triclinic SrBa3Sb2O9 (space group P-1, No. 2) (spin polarisation off) was studied in r2SCAN meta-GGA, where its ρ_calc equals 5.79 g/cc and its cohesion energy equals 5.05 eV per atom. Within r2SCAN meta-GGA, BaGe (space group Cmcm) is found to have a formation energy per atom of -0.72 eV per atom. tetragonal Pt4Sr2SiAs2 (space group I-4m2, No. 119) was studied in r2SCAN meta-GGA, where its G-modulus equals 24 GPa and its elastic modulus (E) equals 66 GPa. Within DD-r2SCANH with spin-orbit coupling, La12In20O47Te (space group P1) is found to have a theoretical bandgap of 2.99 eV.